Calculated properties

[LAK] CoRuMoW (space group Pmm2) (remark: doubtful: it includes the strain energy of another functional's geometry): enthalpy of formation = 0.31 eV/atom
[PET-MAD-S 1.6 (machine-learned potential)] Ti2ZrTaW4Si4 (space group Amm2): enthalpy of formation = -0.48 eV/atom
[DFT-PBEsol] Ta2Ir5Mn (space group Amm2): enthalpy of formation = -0.58 eV/atom
[vdW-DF-C09] ScGeSbSe₄ (space group R3m): enthalpy of formation = -0.82 eV/atom
[DFT (LDA)] RhAuMnHf (space group F4̄3m) (remark: doubtful: it includes the strain energy of another functional's geometry): enthalpy of formation = -0.23 eV/atom
[DFT-PBEsol] VKS₂ (space group R3m): enthalpy of formation = -1.04 eV/atom
[BEEF-vdW] MnPt3O8 (space group R-3m): enthalpy of formation = -0.74 eV/atom
[DFT (r2SCAN)] Sr2In3GaO8 (space group R-3m): enthalpy of formation = -2.19 eV/atom
[BEEF-vdW] PbCuAsS4 (space group C2) (remark: doubtful: it includes the strain energy of another functional's geometry): enthalpy of formation = -0.21 eV/atom
[DFT (r2SCAN)] ordered Pt₂CuIn₀.₅Ga₀.₅ (space group I4/mmm): enthalpy of formation = -0.45 eV/atom
[SevenNet-0 (machine-learned potential)] La2Ni4CuSi3 (space group P-4m2): enthalpy of formation = -0.66 eV/atom
[DFT (r2SCAN)] Cd₂GeSe₄ (space group Ama2): enthalpy of formation = -0.46 eV/atom
[DFT-PBEsol] C₅H₁₀N₂Se₂ (space group C2/c) (remark: doubtful: it includes the strain energy of another functional's geometry): enthalpy of formation = -0.05 eV/atom
[PET-MAD-S 1.6 (machine-learned potential)] ordered PbHf₀.₅Zr₀.₅F₆ (space group C222): enthalpy of formation = -3.56 eV/atom
[PET-OMat-S (machine-learned potential)] Zr2IrNi3Si4 (space group P-4m2): enthalpy of formation = -0.85 eV/atom
[DFT (r2SCAN)] Al₆CoNi₃Pt₂ (space group Amm2): enthalpy of formation = -0.77 eV/atom
[hybrid DFT (HSE06)] LiMnAs (space group P4/nmm) (remark: not the ground state; doubtful: it includes the strain energy of another functional's geometry): enthalpy of formation = -0.25 eV/atom
[hybrid DFT (HSE06)] ZnRu₃Hf₄ (space group P4/mmm): enthalpy of formation = -0.80 eV/atom
[optB88-vdW] RhCs₃F₆ (space group Fm3̄m): enthalpy of formation = -2.68 eV/atom
[DFT-PBEsol] ordered CdS₀.₇₅Te₀.₂₅ (space group C2/m): enthalpy of formation = -0.44 eV/atom
[DFT (LDA)] MoNbHf₄N₆ (space group Amm2) (remark: doubtful: it includes the strain energy of another functional's geometry): enthalpy of formation = -1.81 eV/atom
[DFT-PBEsol] Al₃Ni₂Mn (space group P4/mmm): enthalpy of formation = -0.54 eV/atom
[hybrid DFT (HSE06)] InSr₂ (space group P6̄2m): enthalpy of formation = -0.34 eV/atom
[DFT (r2SCAN)] AlKSTe (space group I2₁2₁2₁) (remark: doubtful: it includes the strain energy of another functional's geometry): enthalpy of formation = -1.18 eV/atom
[MACE-MPA-0 (machine-learned potential)] HgCd₂Se₃ (space group Imm2): enthalpy of formation = -0.50 eV/atom
[DFT (r2SCAN)] In₂AgF₇ (space group R3̄m): enthalpy of formation = -2.44 eV/atom
[BLYP] Pd6CoNi2Sn3 (space group C2/m) (remark: doubtful: it includes the strain energy of another functional's geometry): enthalpy of formation = -0.08 eV/atom
[RPA@r2SCAN] TiV3C3 (space group R3m): enthalpy of formation = -0.52 eV/atom
[DFT-PBEsol] AlCuCoRu (space group P4mm): enthalpy of formation = -0.07 eV/atom
[DFT (r2SCAN)] Al₂CuPt₂MnTi₂ (space group P4̄m2): enthalpy of formation = -0.74 eV/atom
[DFT (LDA)] ordered V₃Al₀.₅Ga₀.₅ (space group Amm2) (remark: doubtful: it includes the strain energy of another functional's geometry): enthalpy of formation = -0.15 eV/atom
[DFT (r2SCAN)] InSbF6 (space group R-3): enthalpy of formation = -2.43 eV/atom